Formula, Symmetry, Method, Result
MgMnO2(OH)2, Pm, r2SCAN, heat of formation -1.91 eV per atom
CsAlAs2S5, "C2221, orthorhombic", HSE06, calculated band-gap energy 3.22 eV
RbGd2Cl7, "Cmmm, orthorhombic", r2SCAN, heat of formation -2.54 eV per atom
Bi2ThO3Se2, "P4/nmm, tetragonal", HSE06, calculated direct gap E_g^dir 1.19 eV
LiCuMgS2, "P-3m1, trigonal", r²SCANh, heat of formation -1.20 eV per atom
CdInGaS4, R3m, HSE06+D3, heat of formation -0.71 eV per atom
Hf3Ta2N3, "I4/mmm, tetragonal", r2SCAN, modulus of rigidity 145.2 GPa; elastic modulus (E) 365 GPa
LiLa5S8, "I-4, tetragonal", r2SCAN, density 4.79 g/cm³; E_hull (compound itself excluded from the hull) 17 meV atom⁻¹; cohesive energy (E_coh) 5.60 eV per atom
Na2H(BH4), "I-42d, tetragonal", r2SCAN, cell volume per atom 11.0 Å^3/atom
spinel Ni2GeO4, -, r²SCAN+U, cell volume per atom 10.0 Å^3/atom
FeScBr, P4/nmm, r²SCAN+rVV10, cell volume per atom 20.4 Å^3/atom
SrOs2Ga2B, "P4/mmm, tetragonal", r2SCAN, cell volume per atom 16.7 Å^3/atom
MgMnTi2O6, "R3, rhombohedral", r²SCAN+U, density 4.25 g/cm³; E_hull (compound itself excluded from the hull) 3 meV atom⁻¹
Ti2Ta3C4F, "P3m1, trigonal", r²SCAN+rVV10, density 10.38 g/cm³; E_hull (compound itself excluded from the hull) 22 meV atom⁻¹; cohesive energy (E_coh) 7.89 eV per atom; density of states at the Fermi level 0.38 per eV per atom
Lu3O4Cl, "R-3m, rhombohedral", r2SCAN, heat of formation -3.59 eV per atom
Cr4ZnSiB4, Cmmm, r2SCAN, modulus of rigidity 154 GPa; elastic modulus (E) 385 GPa